BEEF-vdW run on orthorhombic Ni3AlCo2TaTi in No. 25 (remark: doubtful: it includes the strain energy of another functional's geometry) finished: E_mix (ref. TiTaCo2Al4 and TiTaCo2Ni4, both Pmm2) = -56.26 meV per atom